Simulation summary

compound	case	method	remark	axial component b of the ¹⁰⁷Ag hyperfine tensor (A_∥ = A_iso + 2b) [MHz]
AlN	Ag_Al center, charge +1, spin 3/2, about C3v symmetry, nucleus: Ag with 4 N at 2.12 to 2.13 Å, part of the defect and with the most spin	PBEsol on HSE06 geometries	transition-metal guests' couplings missed their lab check; the orbital term is left out, and may be large	0.56